DFT results

- Co2AlSi [Fm-3m], +0.8% biaxial strain in the (110) plane: GGA-PBEsol atomic volume 10.9 Å3/atom
- La6Tl3In [Pmm2]: GGA-PBEsol atomic volume 31.1 Å3/atom
- ZrIn3 [I4/mmm], +2.4% biaxial strain in the (001) plane: HSEsol atomic volume 22.4 Å3/atom
- NaYRuH$_{6}$ [F$\bar{4}$3m]: revTPSS atomic volume 9.4 Å3/atom